3R-AlCuO2, As dopant on an O site, 1 in 14; r²SCAN+D3(BJ)-ATM; calculated widest band gap in the vicinity of the Fermi level 1.075 eV; calculated HOMO-LUMO energy gap ΔEHL 0.000 eV
HfS3 (space group P21/m, monoclinic), Ti dopant on a Hf site, 1 in 8; HSE06+D3(BJ) (remark: doubtful: it includes the strain energy of another functional's geometry); substitution energy 1.15 eV
InSb (space group P3m1, trigonal), As dopant on an In site, 1 in 18; MACE-MPA-0+D3(BJ) (machine-learned potential); substitution energy 1.04 eV
CsCl-type AlCo, Cd dopant on a Co site, 1 in 16; PBEsol; lattice parameter along the a axis 2.854 angstrom; average of the 8 shortest interatomic distances from the doping site 2.593 angstrom; atomic volume change ΔΩ/Ω0 3.421 %
RhPd (space group P-3m1), (10-10) surface, 9.4 Å film; PBEsol; E_vac − EF 5.21 eV
In3TiGa5Sb9 (space group P1), close pair; HSE06; lattice parameter along the a axis 9.976 angstrom; lattice parameter b 9.930 angstrom; c-axis length 12.63 angstrom; shortest Ti–Ti distance 4.341 angstrom
KCNSe (space group P21/c, monoclinic), Cs dopant on a K site, 1 in 8; LDA (remark: doubtful: it includes the strain energy of another functional's geometry); substitution energy -0.08 eV
Ni2HfSi2 (space group I4/mmm, tetragonal), Pt dopant on a Ni site, 1 in 10; SevenNet-l3i5 (machine-learned potential); substitution energy -0.07 eV
(100) SnAgNi2 surface (space group Ama2, orthorhombic), 8.8 Å film; HSE06 (remark: doubtful: it includes the strain energy of another functional's geometry); surface energy per unit area 0.97 J/m2
Pb4Cd3TeS2Se4 (space group Cm); MS-B86bl (remark: doubtful: it includes the strain energy of another functional's geometry); formation energy -0.40 eV/atom
(101) In4CuAu surface (space group P4/mmm, tetragonal), 11.1 Å film; HSE06; E_vac − EF 4.06 eV
MnSr2O3F (space group P4/nmm, tetragonal), K dopant on a Sr site (next to 5 F and 4 O), 12.5% K; r2SCAN (remark: not the ground state); lattice parameter along the a axis 3.815 angstrom; c-axis length 13.15 angstrom; average of the 9 shortest interatomic distances from the doping site 2.697 angstrom; atomic volume change ΔΩ/Ω0 -0.999 %
Cd6S5Se (space group C222, orthorhombic); PBEsol0; calculated widest band gap in the vicinity of the Fermi level 2.578 eV; calculated HOMO-LUMO energy gap ΔEHL 2.578 eV
ordered W0.5Mo0.5SSe (space group Pmm2, orthorhombic), neutral antisite Mo on the Se sublattice (next to 2 Mo and 1 W), 24-atom cell; r²SCAN+rVV10; total magnetization of the cell 2 Bohr magnetons; largest atomic spin magnetic moment 1.794 Bohr magnetons
A15 AlMo3 (space group Pm-3n, cubic), W dopant on an Al site, 1 in 8; r2SCAN; density of states within about 0.4 eV of the Fermi energy 0.499 states/eV per atom
Ti3SiC (space group Cmcm, orthorhombic), Mn dopant on a Ti site (14-fold site), 1 in 18; N12 (remark: doubtful: it includes the strain energy of another functional's geometry); substitution energy 1.14 eV
VAu (space group P21/m), (010) surface, 8.2 Å film; rMGGAC; density of states within about 0.2 eV of the Fermi energy 0.738 states/eV per atom
(100) CuPd2Ta surface (space group I4/mmm, tetragonal), 3.8 Å film; rev-vdW-DF2; density of states within about 0.2 eV of the Fermi energy 1.312 states/eV per atom
stannite-type SnHgCu2Te4; WC; calculated HOMO-LUMO energy gap ΔEHL 0.000 eV
BiCu3Ba2O6 (space group P4/mmm, tetragonal), neutral Bi vacancy, 48-atom cell; r²SCAN+SOC; density of states within about 0.4 eV of the Fermi energy 0.584 states/eV per atom
(001) ZnRh2La2 surface (space group C2/c, monoclinic), 11.5 Å film; PET-OMAD-S (machine-learned potential); surface energy per unit area 1.33 J/m2
Ru2Al3 (space group I4/mmm), (110) surface, 4.3 Å film; r2SCAN; E_vac − EF 4.63 eV
AlRuBa2O6 (space group R-3m, rhombohedral), neutral antisite Ru on the Al sublattice (site 1 of 2), 40-atom cell, from the pure elements; HSE06 (remark: not the ground state; doubtful: it includes the strain energy of another functional's geometry); defect formation energy 4.93 eV
(110) InZnScY surface (space group F-43m, cubic), 7.5 Å film; PBEsol; surface energy per unit area 1.18 J/m2